{"formula": "Nb5Cr4Al", "sg": "#123", "xc": "r²SCAN", "average Bader volume of Nb [Å^3]": 16.3, "average Bader volume of Cr [Å^3]": 14.0, "average Bader volume of Al [Å^3]": 15.2}
{"formula": "C6H20CuNiO16", "sg": "#2", "xc": "r²SCAN+U+rVV10", "average Bader volume of Cu [Å^3]": 9.2, "average Bader volume of Ni [Å^3]": 9.0, "average Bader volume of H [Å^3]": 2.5, "average Bader volume of C [Å^3]": 6.1, "average Bader volume of O [Å^3]": 15.6}